VP2 in C2/m (r2SCAN structure, axes b < c < a) was studied in LAK + Boltzmann transport with a constant mean free path (remark: not checked against measurements), where its transverse orbital magnetoresistance Δρ/ρ (averaged over three axes, with field times mean free path at 100 T nm) equals 4.2 %, its transverse orbital magnetoresistance Δρ/ρ (averaged over three axes, with field times mean free path at 1000 T nm) equals 99 %, its longitudinal orbital magnetoresistance Δρ/ρ (averaged over three axes, with field times mean free path at 100 T nm) equals 1.4 % and its longitudinal orbital magnetoresistance Δρ/ρ (averaged over three axes, with field times mean free path at 1000 T nm) equals 20 %.